{"compound": "InGaZnO4 quenched into the amorphous state at 3 K ps⁻¹", "system": "O atom (bonded to 1 In, 1 Ga and 2 Zn; 3.29 Å from the defect) at an O vacancy holding one H (charge -1; as H on metal; the missing O was bonded to 1 In, 1 Ga and 2 Zn; nearest metals Ga at 1.2 Å, Ga at 1.7 Å, Ga at 2.8 Å, Zn at 3.0 Å and In at 3.3 Å)", "method": "LAK on r²SCAN geometries", "remark": "such values missed their lab check; a learned potential made the glass; it may ionize in a larger cell; metals trap two of the electrons, and in HSE06 such forms are almost never as stable as charge +1; the sign means little, as η is near 1", "quadrupole coupling C_Q of ¹⁷O [MHz]": 3.04}
{"compound": "Mo at the (10-11)[1-210] symmetric tilt grain boundary in hcp Ru", "system": "substituting for Ru, 7.6 solute atoms per nm²", "method": "LAK + Landauer transport", "remark": "the same calculation in r2SCAN missed its lab check on pure metals' clean boundaries; may not be converged", "specific resistance added to the clean boundary's [fΩ m²]": 0.163, "specific resistance [fΩ m²]": 0.451, "mean electron reflection probability [%]": 42.3, "Landauer conductance per area [×10¹⁵ S/m²]": 0.9388}